{"compound": "InGaZnO4 (amorphous)", "system": "O atom (neighbours Zn at 2.02 Å (which has 4 O), In at 2.13 Å (5 O), In at 2.14 Å (6 O), In at 2.27 Å (6 O)), undefected host, quenched structure no. 2, broadening width 1 eV, energies corrected to reproduce the experimental peak in ZnO", "method": "LAK with a full core hole on r2SCAN geometries", "remark": "such values missed their lab check; a learned potential made the glass", "photon energy at which the O K-edge absorption cross section first reaches 0.25 Mb [eV]": 531.80, "absorption-weighted mean photon energy ⟨E⟩ at the O K edge from 528 to 548 eV [eV]": 538.26, "position of the 1st of 5 absorption peaks at the O K edge [eV]": 533.2, "O K-edge photoabsorption peak location (no. 2 of 5) [eV]": 535.3, "position of the 3rd of 5 oxygen K-edge X-ray absorption peaks [eV]": 537.1, "4th peak energy in O K-XANES (of 5 peaks) [eV]": 542.5}